DFT results

DFT-HSE06 predicts that SnGe [P-6m2] has a density of states within about 0.2 eV of the Fermi level of 0.014 states/eV per atom.
MACE-MPA-0 (machine-learned potential) gives Co3NiCu2Sn2 [Fmmm, no. 69] a shear modulus (Hill average) of 61.82 GPa, a Young's modulus (Hill average) of 163.1 GPa, a highest zone-centre vibration of the computed cell of 238.5 cm⁻¹, an energy of mixing from Ni2CuSn and Co2CuSn in the P4/mmm structure of 2.611 meV/atom, a Poisson's ratio (Hill average) of 0.319 and a longitudinal speed of sound in a polycrystal of 4.966 km/s.